Calculations on the gas-phase dissociative electron attachment e⁻ + V(tBu)Cl3 → V(tBu)Cl2 + Cl⁻ with r2SCAN-D4//ωB97X-D3(BJ) (remark: not checked against measurements) yield a thermochemical threshold energy at 0 K of 0.20 eV.
With B2GP-PLYP-D3(BJ)//ωB97X-D3(BJ), we obtain for the gas-phase dissociative ionization e⁻ + AlMe2(NMe2) → AlMe2 + NMe2⁺ (rearranged) + 2 e⁻ (remark: not checked against measurements) a thermochemical threshold energy at 0 K of 9.80 eV.
Calculations on the gas-phase dissociative electron attachment e⁻ + MgCp(OtBu) → Mg(OtBu) + Cp⁻ with ωB97M-V//ωB97X-D3(BJ) (remark: not checked against measurements) yield a thermochemical threshold energy at 0 K of 1.81 eV.
Calculations on the gas-phase dissociative electron attachment e⁻ + Cr(CO)4(CNMe) → Cr(CO)4 + CNMe⁻ (as loosely held pieces) (CNMe: methyl isocyanide) with r2SCAN-D4//ωB97X-D3(BJ) (remark: not checked against measurements) yield a thermochemical threshold energy at 0 K of 2.12 eV.
With PBE0-D3(BJ)//ωB97X-D3(BJ), we obtain for the gas-phase dissociative electron attachment e⁻ + Hf(OMe)4(NMe3) → Hf(OMe)4⁻ + NMe3 (remark: not checked against measurements) a thermochemical threshold energy at 0 K of 1.40 eV.
Calculations on the gas-phase dissociative electron attachment e⁻ + Pt(CO)2(py) → Pt(CO)(py)⁻ + CO (py: pyridine) with B2GP-PLYP-D3(BJ)//ωB97X-D3(BJ) (remark: not checked against measurements) yield a thermochemical threshold energy at 0 K of -0.09 eV.
With CCSD(T)//ωB97X-D3(BJ), we obtain for the gas-phase dissociative electron attachment e⁻ + Si(tBu)F3 → SiF3⁻ + tBu (remark: not checked against measurements) a thermochemical threshold energy at 0 K of 1.60 eV.
With ωB97M-V//ωB97X-D3(BJ), we obtain for the gas-phase dissociative ionization e⁻ + SePhCl → SeCl⁺ + Ph + 2 e⁻ (remark: not checked against measurements) a thermochemical threshold energy at 0 K of 12.42 eV.
Calculations on the gas-phase dissociative electron attachment e⁻ + Cr(CO)4(CNMe) → Cr(CO)3(CNMe)⁻ + CO (CNMe: methyl isocyanide) with ωB97M-V//ωB97X-D3(BJ) (remark: not checked against measurements) yield a thermochemical threshold energy at 0 K of 0.43 eV.
Calculations on the gas-phase dissociative ionization e⁻ + Hf(OMe)3(OSiMe3) → Hf(OMe)3 + OSiMe3⁺ (rearranged) + 2 e⁻ with PBE0-D3(BJ)//ωB97X-D3(BJ) (remark: not checked against measurements) yield a thermochemical threshold energy at 0 K of 11.82 eV.
Calculations on the gas-phase dissociative electron attachment e⁻ + Mg(iPr)2 → Mg(iPr) + iPr⁻ with ωB97M-V//ωB97X-D3(BJ) (remark: not checked against measurements) yield a thermochemical threshold energy at 0 K of 2.39 eV.
Calculations on the formation of Cl⁻ and neutral TiCl3(py) by DEA to TiCl4(py) in the gas phase (py: pyridine) with PBE0-D3(BJ)//ωB97X-D3(BJ) (remark: not checked against measurements) yield a thermochemical threshold energy at 0 K of -0.51 eV.